Calculated properties

| Crystal | Space group | System | Functional | Remark | Surface energy per unit area [J/m^2] |
|---|---|---|---|---|---|
| HfZrSn | P-62m | (10-10) surface, 6.7 Å film | DFT-HSE06 | doubtful: it includes the strain energy of another functional's geometry | 2.00 |
| ZrTa2NbN4 | P4mm | (1 1 0)-oriented surface, 11.0 Å film | DFT-PBEsol | - | 1.41 |
| TiNb | P4/mmm | (110) surface, 7.2 Å film | vdW-DF-cx | doubtful: it includes the strain energy of another functional's geometry | 2.33 |
| RbSbO2 | C2/c | (001) surface, 9.3 Å film | MACE-MPA-0 (machine-learned potential) | - | 0.25 |
| Cu4MnSe4 | I-42m | (0 0 1)-oriented surface, 16.7 Å film | BLYP | doubtful: it includes the strain energy of another functional's geometry | 0.37 |
| MgZr2Mo | P4/mmm | (110) surface, 4.8 Å film | DFT-HSE06 | doubtful: it includes the strain energy of another functional's geometry | 1.66 |
| PbCO2Cl | C2/m | (1 1 0)-oriented surface, 8.3 Å film | DFT (LDA) | doubtful: it includes the strain energy of another functional's geometry | 0.26 |
| Li2UN2 | P-3m1 | (11-20) surface, 8.6 Å film | DFT-PBEsol | - | 1.36 |
| Ta2Nb | I4/mmm | (1 0 0)-oriented surface, 11.5 Å film | MACE-MPA-0 (machine-learned potential) | - | 2.42 |
| MoPt3 | Pmmm | (1 1 0)-oriented surface, 6.8 Å film | EAM (force field) | - | 2.07 |
| Pt2Cu | Cmcm | (1 0 0)-oriented surface, 7.5 Å film | SevenNet-l3i5 (machine-learned potential) | - | 1.46 |
| ZrTaC2 | P4/nmm | (1 0 0)-oriented surface, 8.0 Å film | MS1 | doubtful: it includes the strain energy of another functional's geometry | 3.11 |
| CuHgO2 | C2/m | (0 1 0)-oriented surface, 7.5 Å film | DFT-HSE06 | doubtful: it includes the strain energy of another functional's geometry | 1.58 |
| TiV2C2 | R-3m | (11-20) surface, 5.9 Å film | r2SCAN+D3(BJ) | - | 3.93 |
| Sc2Ag2C | R-3m | (10-11)-oriented surface, 11.2 Å film | DFT (LDA) | doubtful: it includes the strain energy of another functional's geometry | 1.11 |
| W5As4 | I4/m | (1 1 0)-oriented surface, 13.6 Å film | optPBE-vdW | doubtful: it includes the strain energy of another functional's geometry | 1.08 |